* rhombohedral Bi2SSe2 (No. 166), nanosheet, 1 layer: r²SCAN+rVV10 electron affinity 4.97 eV
* tetragonal SnCoNb (No. 119), neutral Co vacancy, under -1.5% of biaxial strain in the (001) plane, 24-atom cell: GGA-PBE (remark: doubtful) net spin moment of the cell 0.452 μB, largest spin moment on one atom 0.093 μB